PBEsol+DMFT predicts that Mg$_{3}$MnO$_{4}$ (Pmmm) has a largest long-lived d-shell local moment in the paramagnetic state of 4.828 μB and a max. d-shell μ$_{inst}$ of 4.845 μB.